DFT results

crystal, symmetry, case, theory, remark, result
BiIn₂LaSe₄, P2/m, (010) plane strained biaxially by +1.2%, PBEsol, -, volume 30 Å³/atom
ZrTi2VC4, C2/m, -, GFN1-xTB (tight binding), -, shear modulus (Hill average) 122.2 GPa; Young's modulus (Hill average) 314.5 GPa; Poisson's ratio (Hill average) 0.287; longitudinal speed of sound in a polycrystal 8.217 km/s; transverse speed of sound in a polycrystal 4.491 km/s; elastic Debye temperature 696.8 K
PdNiCa₂O₆, R3, -, HSE06, -, volume 12 Å³/atom
Sn₂BiNi₄Sb, I4/mmm, -, PBEsol, -, theoretical band gap 0.0 eV
Cd₆Se₅Te, P3̄m1, -, vdW-DF-C09, -, density of states within about 0.4 eV of the Fermi level 0.239 states/eV per atom
Nb₂SiC, P6₃/mmc, -, r2SCAN, -, density of states within about 0.2 eV of the Fermi level 0.325 states/eV per atom
SrCaAu4Sn4, P4mm, -, r2SCAN, "doubtful: the k-mesh, or the interpolation on it, may be too coarse", density of states within about 0.2 eV of the Fermi level 0.383 states/eV per atom
BiSb₃Te₃, R3̄m, -, rVV10, -, volume 35 Å³/atom
CuEu, P6₃/mmc, -, HSE06, -, volume 31 Å³/atom
Ta₂MnSe₄, C2/m, -, PBEsol, -, mean distance from the Mn site to its 6 nearest neighbours 2.616 Å
ZnPd₂Ni₄W, P4̄m2, -, HSE06, -, density of states within about 0.2 eV of the Fermi level 0.161 states/eV per atom
La3NbO7, Pnma, "+2.4% biaxial strain in the (100) plane, other dimensions held", r2SCAN+SOC, doubtful, electron effective mass 1.52 m_e
WYN₃, C2/c, P = 2.5 GPa, DD-r2SCANH, -, theoretical smallest direct gap 3.857 eV
CdPd₂Ba, Pmmn, -, PBEsol, -, lowest optical phonon at the zone centre (negative if imaginary) 47.62 cm⁻¹
C₁₈H₁₀Cl₂O₂S₂, P2₁/c, -, r2SCAN+D3(BJ), -, formation energy -0.2 eV/atom
Li₂SiTeO₆, R3, -, LDA, -, hole mass (harmonic mean over directions) 2.784 m_e